First-principles data

a freestanding (100)-oriented antipolar Pbca ZrO2 thin film with a thickness of 6 cation layers (orientation given for a 10.1 × 5.3 × 5.1 Å bulk cell, excess oxygen bound as peroxide, 1 O per 27 Å² cell on each surface) was studied in one-shot HSE06 on r2SCAN+rVV10 orbitals and geometries (remark: not checked against measurements; the bare film is only metastable), where its peroxide formation energy per added O, referenced to the clean slab and O2 (negative = exothermic) equals 0.277 eV and its ΔIP vs. bare film (bulk VBM reference, mean of both surfaces) equals 0.05 eV.
Within PBEsol on r2SCAN+rVV10 geometries, an isolated slab with 8 metal-atom layers built from bulk ferroelectric Pca21 HfO2 in the (011) orientation (polar along c, 1 N_O (positive face) and 1 F_O (negative face) per 37 Å² surface cell) (remark: not checked against measurements; the bare film is only metastable) is found to have an energy change from the bare film (per pair of charges put on the faces, taking up HF and NH3 and giving off H2O, negative if favorable) of -0.117 eV.